Computed values

A freestanding sheet of bismuth was studied in DFT-r2SCAN (remark: doubtful: the k-points may have missed a band edge, or a crossing of bands), where its VBM depth below vacuum equals 4.13 eV.